Simulation summary

orthorhombic ordered PbTi₀.₅Hf₀.₅O₃ (Amm2) | optB86b-vdW | mh* (harmonic average over directions) 0.566 mₑ
HfZr3O8 (P-42m) | DFT-LDA (remark: doubtful) | mh* (harmonic average over directions) 1.163 mₑ
Na2O (Pn-3m), on the lattice of Ag2O | DFT-LDA (remark: doubtful) | mh* (harmonic average over directions) 0.733 mₑ
perovskite potassium zinc trifluoride | GGA-PBE (remark: doubtful) | mh* (harmonic average over directions) 1.108 mₑ
monoclinic ordered Mg₀.₃₇₅Zn₀.₂₅Cd₀.₃₇₅S (Pm) | GGA-PBEsol | mh* (harmonic average over directions) 0.495 mₑ
cubic BaTiO3 (Pm-3m), -2% biaxial strain in the (111) plane | DFT-LDA | mh* (harmonic average over directions) 1.103 mₑ
ZrSiO4 (F-43m) | DFT-LDA (remark: doubtful) | mh* (harmonic average over directions) 1.840 mₑ
tetragonal scandium orthoaluminate (I4/mcm) | GGA-PBEsol (remark: doubtful) | mh* (harmonic average over directions) 1.091 mₑ
LiBiTeO6 (Imma), +1.5% biaxial strain in the (001) plane | GGA-PBEsol (remark: doubtful: the gap is so narrow that the bands may be inverted) | mh* (harmonic average over directions) 2.454 mₑ
tetragonal Ti₂La₃N₃O₄ (I4̄m2), under 8 GPa | DFT-LDA | mh* (harmonic average over directions) 0.536 mₑ
monoclinic Cd₄SbB₃O₁₀ (Cm) | GGA-PBE | mh* (harmonic average over directions) 2.482 mₑ
orthorhombic SnTiBa₂O₆ (Amm2), uniaxially strained by -1% along [001] | GGA-PBE (remark: doubtful) | mh* (harmonic average over directions) 1.254 mₑ
LiSbOS (R3m) | GGA-PBEsol | mh* (harmonic average over directions) 0.657 mₑ
Sn2GeMgO4, sheet, +1.6% uniaxial strain along a shortest lattice vector, other dimensions held | r2SCAN+rVV10 | mh* (harmonic average over directions) 4.094 mₑ | total energy per atom referenced to zero strain 1.722 meV atom⁻¹ | σ2D (uniaxial, tensile positive) 0.974 N/m
NaF (Pm-3m) | GGA-PBE (remark: doubtful) | mh* (harmonic average over directions) 2.696 mₑ
orthorhombic Zr₂HfSiO₈ (Pmmm) | GGA-PBEsol | mh* (harmonic average over directions) 2.448 mₑ
monoclinic SnGeSiS₆ (Cc), -3% (001) biaxial strain, out-of-plane dimension fixed | GGA-PBE (remark: doubtful) | mh* (harmonic average over directions) 1.119 mₑ
tetragonal magnesium titanium trioxide (P4mm) | GGA-PBEsol (remark: doubtful) | mh* (harmonic average over directions) 1.341 mₑ
orthorhombic Al₃PAs₂ (Imm2), uniaxially strained by -1.5% along [010] | r²SCAN | mh* (harmonic average over directions) 0.302 mₑ
demicheleite-(I) (bismuth thioiodide) (Pnma), -4.5% [100] uniaxial strain, lateral dimensions fixed | rev-vdW-DF2 | mh* (harmonic average over directions) 0.995 mₑ | total energy per atom referenced to zero strain 8.664 meV atom⁻¹ | uniaxial stress (tension positive) -2.122 GPa
tetragonal ordered PbS₀.₂Te₀.₈ (I4/mmm) | r²SCAN | mh* (harmonic average over directions) 0.132 mₑ
monoclinic ordered In₀.₃₇₅Al₀.₆₂₅P (Cm) | r²SCAN | mh* (harmonic average over directions) 0.326 mₑ
tetragonal Mg₂SrN₂ (P4mm) | AM05 (remark: doubtful) | mh* (harmonic average over directions) 1.140 mₑ
cubic barium zirconium oxide, uniaxially strained by +0.75% along [001] | mBJ (remark: doubtful) | mh* (harmonic average over directions) 1.520 mₑ
Ti5SiN8 (I-4), +2% uniaxial strain along [100] | GGA-PBE | mh* (harmonic average over directions) 1.387 mₑ | total energy per atom referenced to zero strain 0.911 meV atom⁻¹ | uniaxial stress (tension positive) 1.205 GPa
monoclinic GeSi₂N₄ (Pm), under 3 GPa | GFN1-xTB (tight binding) | mh* (harmonic average over directions) 1.987 mₑ
trigonal TiTlCsCl₆ (P3m1) | GGA-PBE (remark: doubtful) | mh* (harmonic average over directions) 3.152 mₑ
trigonal ordered W₀.₅Mo₀.₅Se₀.₇₅Te₁.₂₅ (P3m1), uniaxially strained by +1% along [0001] | rev-vdW-DF2 | mh* (harmonic average over directions) 0.777 mₑ | total energy per atom referenced to zero strain 0.243 meV atom⁻¹ | uniaxial stress (tension positive) 0.424 GPa
rhombohedral PbHfCs₄Cl₁₂ (R3̄m) | GGA-PBEsol (remark: doubtful) | mh* (harmonic average over directions) 1.730 mₑ
orthorhombic SnHfSrPbO₆ (Pmmm), under 6 GPa | GGA-PBE (remark: doubtful) | mh* (harmonic average over directions) 0.624 mₑ
trigonal tritin tetranitride (P31c) | DFT-LDA (remark: doubtful) | mh* (harmonic average over directions) 1.491 mₑ
beta-YPS, uniaxially strained by +1% along [001] | r²SCAN (remark: doubtful) | mh* (harmonic average over directions) 2.614 mₑ